Computed values

Calculations on a neutral Zr vacancy (site 2 of 3) in Zr3Ta2WC6 (P1) (36-atom cell) with HSE03 yield a D(E) averaged from about 0.4 eV below to about 0.4 eV above EF of 0.214 states/eV per atom.
With MACE-MPA-0 (machine-learned potential), we obtain for a neutral missing S atom (site 5 of 6) in Cd5Zn3S6Te2 (R3m, No. 160) (48-atom simulation cell, with respect to the elemental phases) a formation enthalpy of 2.30 eV.
With PBEsol, we obtain for the (11-20) surface of Mg2SeTe (R3m, No. 160) (6.6 Å slab) an E_vac − E_VBM of 5.74 eV.
With r2SCAN, we obtain for the (110) surface of ZrIrNiAl (F-43m) (6.6 Å film) a D(E) averaged from about 0.2 eV below to about 0.2 eV above EF of 0.541 states/eV per atom.